Simulation summary

r2SCAN run on orthorhombic magnesium titanium oxide (Mg3Ti2O7) (No. 36) finished: largest shear thickness coupling k2 = 28.5 %, largest clamped film e31f = 3.77 C/m², largest harvesting figure = 27.3 GPa
r2SCAN run on monoclinic Y2Ag2Se3S (No. 8) finished: largest shear thickness coupling k2 = 0.8 %, largest clamped film e31f = 0.40 C/m², largest harvesting figure = 1.1 GPa
r2SCAN run on cubic mercury zinc sulfide (HgZn3S4) (No. 215) finished: largest shear thickness coupling k2 = 2.3 %, largest clamped film e31f = 0.30 C/m², largest harvesting figure = 0.95 GPa
r²SCAN+rVV10 and r²SCAN run on monoclinic LaInGeS4 (No. 4) finished: largest shear thickness coupling k2 = 2.4 %, largest clamped film e31f = 0.30 C/m², largest harvesting figure = 0.55 GPa
r2SCAN run on BaCa2In6O12 (P-6) finished: largest shear thickness coupling k2 = 0.7 %, largest clamped film e31f = 0.38 C/m², largest harvesting figure = 0.97 GPa
r²SCAN+rVV10 and r²SCAN run on Au2(SeO3)2(SeO4) (Cmc21) finished: largest shear thickness coupling k2 = 9.8 %, largest clamped film e31f = 0.25 C/m², largest harvesting figure = 0.88 GPa
r2SCAN run on hexagonal LaTeF (No. 187) finished: largest shear thickness coupling k2 = 1.5 %, largest clamped film e31f = 0.41 C/m², largest harvesting figure = 1.2 GPa
r2SCAN run on Bi2ScInO6 (R3) finished: largest shear thickness coupling k2 = 53.1 %, largest clamped film e31f = 5.26 C/m², largest harvesting figure = 47.6 GPa
r²SCAN+U and HSE06 run on rhombohedral scandium vanadium molybdenum oxide (Sc2VMoO6) (No. 146) finished: largest shear thickness coupling k2 = 8.0 %, largest clamped film e31f = 1.17 C/m², largest harvesting figure = 9.8 GPa
r²SCAN+U and HSE06 run on triclinic Cr3W(PO4)6 (No. 1) finished: largest shear thickness coupling k2 = 4.1 %, largest clamped film e31f = 0.85 C/m²
r²SCAN+U and HSE06 run on tetragonal yttrium chromium oxide (YCrO4) (No. 98) finished: largest shear thickness coupling k2 = 0.1 %, largest clamped film e31f = 0.15 C/m², largest harvesting figure = 0.3 GPa
r²SCAN and HSE06 run on trigonal strontium ruthenium iridium oxide (SrRuIrO6) (No. 149) finished: largest shear thickness coupling k2 = 1.1 %, largest clamped film e31f = 0.48 C/m², largest harvesting figure = 1.4 GPa